formula	symmetry	case	theory	remark	formation energy from the elements [eV/atom]
calcium copper bismuth antimonide Ca$_2$Cu$_2$BiSb	P$\bar{4}$m2	(2+2) SL	HSE06	doubtful: it includes the strain energy of another functional's geometry	-0.66